transition-state theory on ωB97M-V//r2SCAN+rVV10 run on amorphous SiO2 surface with an OH density of 4.1 nm⁻², reaction O-H* + MoOCl4 → O-MoCl4(OH)*, supercell area 1.45 nm², p_gas = 10 Pa (remark: r2SCAN+rVV10 missed its lab check on sticking probabilities; one patch of a glass that a learned potential made; the slab has a lower form; with estimated vibrations) finished: log10[k(250 °C)/s⁻¹] for the adsorbed precursor state reacting = 2.1